Calculated properties

Formula, Space group, System, Theory, Remark, Result
ordered CaSnAs0.5P0.5, -, "(110)-oriented film, thickness ≈ 12 Å", PBEsol, -, lattice parameter a 5.903 Å; unit cell dimension b 8.823 Å; mean nearest-neighbour distance 2.624 Å; thickness d from the bottommost to the topmost atom 9.147 Å
CoTeS2, R-3m, "P substituting for S, 25% P", PBEsol, -, electronic DOS in a window of about ±0.4 eV centered on the Fermi energy 0.581 states/eV per atom
SrGeBr4, #5, "Ga_{Ge} center, 1/6 substitution", r²SCAN+rVV10, -, lattice parameter a 12.39 Å; unit cell dimension b 4.479 Å; c-axis length 7.377 Å; mean distance between the dopant and its 6 nearest neighbours 2.898 Å; relative change in mean atomic volume -0.188 %
ScHf2N3, #164, "(10-10) surface plane, film thickness 11.0 Å", rev-vdW-DF2, -, electron work function 4.4 eV
Hf6NbC4N3, #8, "V_{N} (q = 0) center (site 2 of 3), supercell size: 42 atoms", v2-sregTM, -, electronic DOS in a window of about ±0.4 eV centered on the Fermi energy 0.212 states/eV per atom
FeNi5, #65, "(010) surface plane, film thickness 10.4 Å", r2SCAN, -, electron work function 4.7 eV
Ba2MgGa4Al3, #21, -, r2SCAN, -, lattice parameter a 6.459 Å; unit cell dimension b 6.503 Å; c-axis length 11.13 Å
Fe4Pt, I4/m, "Co substituting for Pt, 1 in 5", r2SCAN, -, electronic DOS in a window of about ±0.4 eV centered on the Fermi energy 0.493 states/eV per atom; degree of spin polarisation around E_F -47.01 %; net spin magnetization integrated over the cell 60.57 Bohr magnetons; largest single-site spin moment (m_max) 2.978 Bohr magnetons
In3Ga3Se5Te, #156, "Cd_{In} center (site 3 of 3), 1/9 substitution", r²SCAN+D3(BJ), -, lattice parameter a 3.960 Å; c-axis length 24.50 Å; mean distance between the dopant and its 4 nearest neighbours 2.656 Å; relative change in mean atomic volume -0.790 %
MoPt2Se2S3Te, #1, -, rev-vdW-DF2, -, atomic volume 22 A^3/atom
ordered Mg0.5Hg0.25Zn0.25S, #121, "(100) surface plane, film thickness 5.7 Å", PBEsol, -, ionization potential 6.0 eV
Hg2ZnSTe2, #119, "Sb_{S} center, 1/5 substitution", HSE06, "doubtful: the moment doesn't fit the electron count, so bands are partly filled on this k-mesh", theoretical widest band gap in the vicinity of the Fermi level 0.213 eV; theoretical energy gap between occupied and unoccupied states 0.000 eV; net spin magnetization integrated over the cell 0.750 Bohr magnetons; largest single-site spin moment (m_max) 0.148 Bohr magnetons
CrPd3Pt, #8, -, PBEsol, -, atomic volume 14 A^3/atom
BaGdAuSe3, Cmcm, "neutral Au vacancy, 36-atom cell", HSE06, "doubtful: the k-mesh, or the interpolation on it, may be too coarse", theoretical widest band gap in the vicinity of the Fermi level 1.815 eV
AuCrTe2, #166, "(10-10) surface plane, film thickness 4.6 Å", PBEsol+DMFT, -, long-time d-shell moment in the paramagnet (maximum over sites) 4.558 Bohr magnetons; max. instantaneous d moment 4.612 Bohr magnetons
ordered In0.375Al0.625P, #160, "Sb_{P} center (site 1 of 8), 1/24 substitution", r2SCAN, -, lattice parameter a 3.999 Å; c-axis length 78.70 Å; mean distance between the dopant and its 4 nearest neighbours 2.667 Å; relative change in mean atomic volume 1.411 %